Computed values

amorphous InGaZnO4 of low density (5.24 g/cm³), Zn atom (bonded to 4 O; 3.61 Å from the defect) at an O vacancy holding one H (charge -1; as H on metal; the missing O was bonded to 2 Ga and 1 Zn; nearest metals Ga at 2.0 Å, Ga at 2.2 Å, In at 2.6 Å, Zn at 2.6 Å and Ga at 3.3 Å) | DFT-r2SCAN (remark: not checked against measurements; a learned potential made the glass; it may ionize in a larger cell; metals trap two of the electrons, and in HSE06 such forms are almost never as stable as charge +1; without the cell's charged background, about 0.2 eV higher per unit of positive charge; with the core hole its sign may differ) | Zn 1s binding energy shift without final-state effects, relative to the Zn average in the defect-free film: 0.20 eV | Zn 1s BE shift (initial state only, same atom, defective minus pristine): 0.11 eV
the reaction 4/3 NiAl(s) + Al(CH3)2Cl(g) → 2/3 Ni2Al3(s) + 1/3 AlCl3(s) + 1/2 C(s) + 3/2 CH4(g) | rev-vdW-DF2 (remark: this method missed its lab check, putting depositions too far uphill) | electronic reaction energy ΔE$_r$: -1.40 eV | ΔG at 200 °C with each gas at 1 bar: -1.21 eV | ΔG at 300 °C with each gas at 1 bar: -1.17 eV | ΔG at 400 °C with each gas at 1 bar: -1.13 eV
rutile-phase TiO$_2$ with 1 substitutional Ge on the Ti sublattice per 8-formula-unit supercell, monodomain P1 phase at 0 K, epitaxially strained in the (101) plane to match SnO$_2$, ideal rutile parent axes, fixed-strain conditions | DFT-PBEsol (remark: the same calculation in r2SCAN+rVV10 missed its lab check; the cell is polar, so this may be a frozen ferroelectric's response; r2SCAN+rVV10 missed a lab check of how strain shifts anatase's soft mode; undoped rutile TiO2 comes out much too soft) | through-thickness polarization induced by a 1 MV/cm field (polarity with the stronger response): 5.95 μC/cm² | stored energy density at an out-of-plane field of 1 MV/cm in the softer direction: 2.99 J/cm³
aqueous cleavage of the Si-O bond of SiF3-OSi(CH3)3 (a cluster model of a silylated oxide or low-k film) by H3PO4, 3 additional explicit water molecules, 1 M etchant, associative mechanism | ωB97M-V/SMD//B3LYP-D4 (remark: this method missed its lab check) | largest free energy barrier at 25 °C measured from the reactants or any preceding minimum: 56.0 kJ/mol | log10(k$_{Eyring}$/s⁻¹) per bond at 25 °C with 1 mol/L etchant: 3.0 | decimal logarithm of the second-order Eyring rate coefficient per bond in dm³ mol⁻¹ s⁻¹ at 25 °C and infinite dilution: 3.0
bare W(110), reaction MoOCl4 → MoOCl3* + Cl* at a full inhibitor layer of trimethoxy(propyl)silane (bound by Si(nPr)(OMe)3 → SiC5H13O2* + CH2O* + ½ H2; 2.0 per nm²), less one molecule per cell,, 1.48 nm² cell | optB88-vdW//r2SCAN+rVV10 (remark: not checked against measurements; other bonds change too; the reference layer relaxed to a lower form) | ΔE$_{rxn}$ (separated reactants → adsorbed products): -6.30 eV
the reactant complex of the gas-phase reaction Hf(CH3O)(MeCp)2(CH3) + SiH3OH → Hf(OSiH3)(MeCp)2(CH3) + CH3OH, singlet; second reactant: a molecular model of a lone silanol, in its smallest model; surface modeled: silica | ωB97X-D3(BJ) | scissile Hf–O bond distance: 2.01 Å | Mayer bond order of the reaction's scissile Hf–O bond: 0.83 | scissile H–O bond distance: 0.99 Å | Mayer bond order of the reaction's scissile H–O bond: 0.87 | r_Hf–O (bond formed during the reaction): 4.06 Å | Mayer bond order for the hafnium–oxygen bond established in the course of the reaction: 0.03
gas-phase dissociation GaMe(SMe)⁻ → Ga(SMe)⁻ + CH3 | ωB97M-V//ωB97X-D3(BJ) (remark: not checked against measurements) | energy of dissociation at 0 K: 2.54 eV
amorphous mixed oxide of indium, gallium and zinc in the atomic proportions 1:3:2, Zn atom (bonded to 4 O at 1.98 to 2.07 Å), defect-free quenched configuration #3 | HSE06 on r2SCAN geometries (remark: such values missed their lab check; a learned potential made the glass) | ⁶⁷Zn quadrupolar coupling constant C_Q: 13.6 MHz
baddeleyite-type hafnium dioxide, Al–H complex ($\mathrm{Al_{Hf}}$–$\mathrm{H_{i}}$), lowest formation energy configuration for each q | DFT-HSE06 (remark: not checked against measurements) | trap level E$_t$ − E$_v$ (0/−2): 4.44 eV | shift per unit pressure of the (0/-2) defect level measured from the valence band edge, E$_T$ − E$_V$: 4 meV/GPa | d[E$_C$ − ε(0/-2)]/dP: -3 meV/GPa
bare C54-phase TiSi$_2$(001), Si atom (bonded to 3 Cl and Si, and to Si of the surface) of intact adsorbed Si2Cl6, 0.64 nm⁻² coverage | r2SCAN on r2SCAN+rVV10 geometries (remark: the thin slab distorts; the surface is metastable, as it has a lower form; partly dissociated, with a bond stretched by over 18%; at best metastable, as a reacted form is lower; a bond of the surface opens) | ground-state QTAIM charge of Si: 1.19 e | final-state partial charge on Si from Bader analysis, including the charge of the core hole: 0.39 e | number of electrons gained by the adsorbate on core-hole formation from Bader analysis, which overestimates the charge transfer: 1.01
gaseous RuCpEt(CO)2⁻, doublet, anion of: dicarbonyl(cyclopentadienyl)(ethyl)ruthenium | ωB97X-D3(BJ) | ZPE correction: 4.479 eV
Si(001)-(2×1):H with one Ge atom immediately below the reaction site, which is itself not part of the H coverage, reaction SiH2Cl2(g) → SiH2Cl* + Cl* (dissociative adsorption) at the two atoms of one dimer (bare Si and bare Si), 2.36 nm² simulation cell | transition-state theory on r2SCAN+rVV10 (remark: this method missed its lab check on barriers) | log₁₀ of the rate of crossing the barrier from the gas, per free site, in s⁻¹, at p = 1 Torr and T = 400 °C: 3.0 | log₁₀ of the rate of crossing the barrier from the gas, per free site, in s⁻¹, at p = 1 Torr and T = 600 °C: 2.7 | log₁₀ of the rate of crossing the barrier from the gas, per free site, in s⁻¹, at p = 1 Torr and T = 800 °C: 2.5 | log₁₀ of the rate of crossing the barrier from the gas, per free site, in s⁻¹, at p = 1 Torr and T = 1000 °C: 2.4 | log10 k$_{ads}$→TS (k in s⁻¹) at 400 °C: 11.3 | log10 k$_{ads}$→TS (k in s⁻¹) at 600 °C: 11.4
the reaction CH2OH* → HCHO* + H* on Si-terminated IrSi(011) (axes b < a < c) | harmonic transition-state theory on r2SCAN+rVV10//rev-vdW-DF2 (remark: the same calculation in rev-vdW-DF2 missed its lab check on barriers) | log10 of the rate constant of the forward reaction in s⁻¹ at 200 °C: 8.8 | log10 of the rate constant of the forward reaction in s⁻¹ at 300 °C: 9.5 | log10 of the rate constant of the forward reaction in s⁻¹ at 400 °C: 10.0 | log10 of the reverse reaction rate per site in s⁻¹ at unit coverages and 300 °C: 1.8
bare CoSi2(111), ending in a Si-Co-Si trilayer, W atom (in C5O5W; bonded to 5 C, and to 2 Si and Co of the surface) of reacted W(CO)6 (split into C5O5W (on Co and Si) and CO (on Co)), coverage 0.91 per nm² | RPBE ΔSCF on r2SCAN+rVV10 geometries (remark: its lab check passed, but had no case like this; its calibration, in a metal, may not carry over; other products may be lower; less sure for a transition metal in a compound) | W 4f7/2 core-level binding energy relative to E$_F$ (calibrated against one experimental peak): 31.41 eV
zinc blende GaN doped with 8.33% Er on the cation sites, fully relaxed Ga$_{44}$Er$_4$N$_{48}$ supercell, one special quasi-random structure | r2SCAN+rVV10 | average AIM (Bader) charge of Ga: 1.64 e | average AIM (Bader) charge of Er: 1.91 e | average AIM (Bader) charge of N: -1.66 e
cyclo[CCCHCHCH](ads) → CHCHCHCC(ads) on the Al-terminated (100) surface of RuAl | harmonic transition-state theory on r2SCAN+rVV10//rev-vdW-DF2 (remark: the same calculation in rev-vdW-DF2 missed its lab check on barriers) | log10 of the rate constant of the forward reaction in s⁻¹ at 200 °C: -6.1 | log10 of the rate constant of the forward reaction in s⁻¹ at 300 °C: -2.6 | log10 of the rate constant of the forward reaction in s⁻¹ at 400 °C: -0.2 | common logarithm of the rate constant of the back reaction in s⁻¹ at 300 °C: 10.4
hexagonal silicon carbide (SiC) (space group P6$_3$mc), substitutional N on the Si site at the (6,2) double Shockley stacking fault on the (0001) plane, 4H stacking, Zhdanov indices ordered towards the Si face, total charge +1 e | PBEsol on rescaled r2SCAN geometries (VASP) (remark: not checked against measurements; uncertain by about 0.01 eV from the potential step across the fault) | energy change on moving the guest from a bulk cubic site on its lower-energy side of the polar fault to the site nearest the fault plane (negative if bound): 0.115 eV | energy change on moving the guest from a bulk cubic site on its lower-energy side of the polar fault to the lowest-energy site near the fault (negative if bound): 0.060 eV
[GeCl$_4$] (solvent: water), singlet with a tetrahedral ligand arrangement | ωB97M-V/SMD//B3LYP-D4 with no outer waters | IAO net charge q(Ge): 1.07 e | IAO atomic charge averaged over the Cl ligands: -0.27 e
reaction RuCp2* + O* → Ru(Cp)* + cyclo[CH(O)CHCHCHCH]* on Ru(10-15) | harmonic transition-state theory on RPBE//rev-vdW-DF2 (remark: only an estimate, as no saddle converged) | log10 k$_{fwd}$ (s⁻¹ per site, unit coverages) at 200 °C: -9.4 | log10 k$_{fwd}$ (s⁻¹ per site, unit coverages) at 300 °C: -5.7 | log10 k$_{fwd}$ (s⁻¹ per site, unit coverages) at 400 °C: -3.1 | log10 of the reverse reaction rate per site in s⁻¹ at unit coverages and 300 °C: -9.9
porous organosilicate glass (SiCOH) with a CH3:Si ratio of 2:3 (Si$_{27}$C$_{18}$O$_{45}$H$_{54}$ model), reaction Si-O + HCl → Si-Cl + H-O of one molecule with one Si-O bond, attack at the Si of one SiO3C1 unit, 1.63 Å bond picked for low saddle-point energy, leaving O shared by 2 Si with a bridging angle of 144° | PBE0-D3(BJ) on r2SCAN+rVV10 geometries (remark: not checked against measurements; the glass is a bond-switching model) | ΔE(free molecule + empty glass → pre-reaction complex): -0.32 eV
sphalerite-type cadmium telluride, Zn-for-Cd substitution ($\mathrm{Zn_{Cd}}$), neutral charge state, defect density 1×10²⁰ cm⁻³ | PBEsol (partly with r2SCAN force constants) + T-matrix and Boltzmann transport (remark: the same calculation in r2SCAN missed its lab check; a lower structure may have been missed; this charge state may not be the stable one) | LTC at 300 K with the defect modelled solely by its mass difference ΔM: 5.92 W/m-K | κ$_L$ (300 K, defect IFC perturbation only): 5.86 W/m-K
CH$_3$CH$_2$O on the (111) surface of rhodium precovered with 6.0 chlorine atoms per nm², periodic surface cell of 1.01 square nanometres | rev-vdW-DF2 | shortest interfacial O–Rh bond, adsorbate O to surface Rh: 2.11 Å | intramolecular C–H bond length of the adsorbed species: 1.10 Å | C–C bond length in the adsorbate: 1.51 Å | intramolecular C–O bond length of the adsorbed species: 1.45 Å
(10-10) slab in vacuum with 6 cation layers cleaved from bulk wurtzite GaN (space group P6_3mc), 2×1 surface unit cell, area 33 Å², H$_2$O adsorbed on both sides, 5 on each | r2SCAN+rVV10 (remark: not checked against measurements) | mean d(M–N_4c) at the surface: 1.94 Å | mean Bader charge q$_B$ of μ_4-N at the surface: -1.62 e | average metal–NH bond length of surface μ_3-NH: 1.94 Å | ⟨q$_{Bader}$⟩ of μ_3-NH at the surface: -1.03 e | mean Bader charge of surface NH$_3$ species with no bonded cation neighbors: 0.05 e | mean d(M–O_3c) at the surface: 1.90 Å
hexagonal molybdenum phosphide (MoP) (space group P-6m2) | DFT-r2SCAN | a-axis length: 3.236 Å | c-axis lattice parameter: 3.181 Å [experimental value: a = 3.23 Å (hP2)]
quartz (silicon dioxide) (space group P3$_2$21), C–Mg complex ($\mathrm{C_{O}}$–$\mathrm{Mg_{Si}}$), charge 0, spin 1, about C1 symmetry, nucleus: Si with 3 O at 1.62 Å and 1 C at 1.84 Å, 1.84 Å from the atom with the most spin | DD-PBE0 on HSE06 geometries (remark: the ground state is unsure) | spin density integrated over the atom's Voronoi cell: 0.084 electrons
Si dangling bond back-bonded to two N and one O near the Si$_2$N$_2$O/Si(001) interface, 3.5 Å into the amorphous Si2N2O from interface 1, total charge 0, reaction: Si• + HCl → Si-Cl + H | HISS (remark: one path at one site in one model; an end point may not be fully relaxed; the path dips below its start; the products have a lower arrangement; not checked against measurements) | reaction energy, ΔE: 0.09 eV
cubic platinum (Pt) (space group Fm-3m), free-standing wire, 0.44 nm across and running along [100],, periodic cell of 4 atoms, current parallel to the wire, at 300 K | RPBE on rescaled PBEsol geometries (remark: not checked against measurements) | ballistic conductance G$_b$: 3.93 G₀ | ballistic conductance per unit cross-sectional area: 1.91 ×10¹⁵ S/m² | conductance per unit cross section relative to bulk in the ballistic limit: 0.928 | CRTA conductivity divided by the bulk value at identical τ: 0.753 | relative contribution of the majority spin channel to the total ballistic conductance: 49 %
Si on Hf's site near the interface of HfO2 on Si(001), 4.1 Å into the amorphous HfO2 from interface 2, the lower (001) face of Si against HfO2, at a site bonded to 7 O | DFT-HSE06 (remark: one site in one model) | net spin magnetic moment in charge state 0: 0.00 Bohr magnetons | d$_{min}$ of the Si atom (bond to O, q = 0): 1.574 Å | IAO-based partial atomic charge on Si at total charge 0: 1.75 e
silicon atom replacing tin in a free-standing 1T-SnS$_2$ monolayer | DFT-HSE06 (remark: such values missed their lab check) | trap level E$_t$ − E$_v$ (+2/0): 0.43 eV | trap depth E$_c$ − E$_t$ (+2/0): 2.09 eV | ε(+2/0) − E$_{vac}$: -7.01 eV
Nb-doped In$_2$O$_3$ (Ia-3, 6.25% of In sites substituted, 1.9×10²¹ cm⁻³), neutral dopant in a periodic supercell, site coordinated by 6 O, undoped r2SCAN lattice parameters, site symmetry 2, without SOC | HSE06 on r2SCAN geometries (remark: not checked against measurements; another form is close in energy, and other methods may prefer it) | ratio of doped to pristine band group velocity at the Fermi level, with supercell folding corrected for: 0.94 | spectral weight of the unfolded band at the Fermi surface: 89 % | Nb band character at E$_F$: 4.6 % | projected weight of the undoped band on the atom to be replaced, at the Fermi surface: 3.2 %
AlN(0001) (0.75 ML OH + 0.25 ML H$_2$O, occupying all Al top sites), etch step *Al + *OH + HF(g) → *Al-F + H2O(g) (HF turning OH into H2O), in-plane supercell area: 1.00 nm2 | ωB97M-V//r2SCAN+rVV10 (remark: not checked against measurements; the polar slab has an unscreened field; the surface is metastable, as it has a lower form) | ΔE$_r$ from isolated reactants to desorbed products: -0.50 eV | reaction energy from the separated reactants to the adsorbed products, before desorption: -0.71 eV | energy of the desorbed gaseous product relative to its adsorbed state: 0.21 eV
gaseous TeH(vinyl), name: hydrido(vinyl)tellurium | ωB97M-V without VV10//ωB97X-D3(BJ) | magnitude of the dipole moment: 0.80 D